| formula | space group | case | method | remark | result | measured |
|---|---|---|---|---|---|---|
| AuBeSb | Cmc21 | neutral Au on the Sb site, 24-atom simulation cell | revPBE | - | mean density of states in a window of roughly ±0.4 eV centred on EF 0.188 states/eV per atom | - |
| (001) monoclinic HfO2 surface | - | thickness t = 7.8 Å | HSE03 | doubtful: the cells may differ in a second way, such as a distortion that only some of them made, so their differences needn't come from the stated change | calculated band gap 5.47 eV | bulk HfO2 (monoclinic, P21/c): band gap = 6.0 eV (approximate) |
| (001) NaLuO2 surface | I41/amd | thickness t = 5.0 Å | PBE | - | z_max − z_min of the slab's atomic positions 3.049 Å | - |
| (110) LiZnN surface | F-43m | thickness t = 10.3 Å | PBEsol | - | E_vac − E_VBM 3.74 eV | - |
| MoCo | - | slab cut parallel to the (101) plane, approx. thickness: 8 Å, orientation: {111} (parent cubic basis), substitution: Ni for outermost Co | PBEsol | - | mean density of states in a window of roughly ±0.2 eV centred on EF 0.897 states/eV per atom | - |
| Mg2Cd2SeTe3 | Cm | - | PET-OMAD-S (machine-learned potential) | - | formation energy -0.66 eV atom⁻¹ | - |
| In2Ga2AsSc3N8 | Pm | - | r2SCAN | - | average distance between Ga and its 4 nearest neighbours 2.014 Å; average distance between As and its 4 nearest neighbours 2.046 Å | - |
| SnGeSb2Te5 | Cm | (010) surface, 9.1 Å film | PBEsol | - | nearest-neighbor distance averaged over all atoms 2.862 Å; z_max − z_min of the slab's atomic positions 6.747 Å; minimum interatomic distance 2.721 Å | - |
| α-MgH2 | P42/mnm | (100) surface, 11.2 Å film | HSE06 | - | calculated band gap 4.34 eV | - |
| TiNbCo4 | F-43m | neutral Ti vacancy, 24-atom simulation cell | PBE | doubtful | total spin magnetic moment of the cell 2.797 Bohr magnetons | - |
| Hg7S2Te5 | Cm | - | MACE-MPA-0+D3(BJ) (machine-learned potential) | - | formation energy -0.11 eV atom⁻¹ | - |
| LiSrAlIn2P4 | P-42m | - | PBEsol | doubtful: the cell and its end members may not have kept one structure | ΔH_mix relative to LiSrIn3P4 (P-43m) and LiSrAl3P4 (P-43m) -11.53 meV per atom | - |